a freestanding (001)-oriented tetragonal HfO2 (P42/nmc) thin film with a thickness of 6 cation layers (indexed with a = 3.6 Å, b = 3.6 Å, c = 5.2 Å, coverage of 2 NH3 per 25 Å² on each surface) was studied in r2SCAN+rVV10 (remark: not checked against measurements), where its energy of the crystal that it was cut from relative to the bulk monoclinic (P21/c) phase equals 127.8 meV per cation.